DFT results

V_O–H complex near the a-Al2O3/a-In3GaZn2O8 interface, 5.2 angstroms inside the Al2O3 (amorphous) from interface 1 by r2SCAN meta-GGA (remark: one site in one model; the defect moves or rebonds away from this site; a lower state of another sort isn't counted; a lower structure may be missing; the passivant doesn't stay bonded at the defect; includes a wider rearrangement of the stack; not checked against measurements) → binding energy (positive if bound) relative to interstitial H 5.8 Å into the amorphous Al2O3, Fermi level at the VBM of amorphous In3GaZn2O8 0.56 eV, binding energy relative to interstitial H 5.8 Å into amorphous Al2O3, bound positive, Fermi level at the amorphous In3GaZn2O8 conduction band edge 0.56 eV